DFT results

Mo(110), with half a layer of O in threefold hollows (2×1), surface Mo atom (bonded to O and 10 Mo, and to N of the adsorbate; 1.0 Å below the adsorbate-free surface's top heavy atom) beside intact adsorbed aniline, coverage 0.89 per nm² by r2SCAN+rVV10 => molybdenum–oxygen bond length 2.10 Å, shortest Mo-Mo bond distance 2.61 Å, longest Mo–Mo bond length 3.27 Å, length of the Mo-N bond to the adsorbed species 2.40 Å